Simulation summary

According to PBEsol, the band of the Si-O stretch of O bonded to Hf and Si (mixed with the Hf-O stretch of O bonded to Hf and Si; one mode per cell) at the reacting site after the step O-HfBr3* + H2S → O-HfBr2(SH)* + HBr (earlier: HfBr4 binds at O-H and loses Br as HBr) on Q³ α-cristobalite SiO₂(101) surface (4.9 SiOH nm⁻²) (1.6 nm² cell) (remark: not checked against measurements; the product may have lower forms) has an integrated IR absorption intensity per cell, polarised along the surface normal of 290 km/mol. According to r2SCAN+rVV10, the band of the antisymmetric deformation of CH3 bonded to C (2 modes per cell) at the reacting site after the step Si-H* + Si(nPr)(OMe)3 → Si-Si(nPr)(OMe)2* + MeOH on hydrogen-terminated silicon (100)-(2×1) with one hydrogen atom at each end of every dimer (1.2 nm² cell) (remark: not checked against measurements; the product may have lower forms) has an integrated IR absorption intensity per cell, polarised along the surface normal of 3.3 km/mol. According to HSE06-D3(BJ), the band of the wag of NH2 bonded to Si (mixed with the motion of the slab's own bonds; 6 modes per cell) on β-Si₃N₄(101̄0) covered with NH₂ (4.5 nm⁻²) and NH (4.5 nm⁻²) (1.3 nm² cell) (remark: not checked against measurements; less sure, as it couples to atoms that were held) has an integrated IR absorption intensity per cell, polarised along the surface normal of 190 km/mol.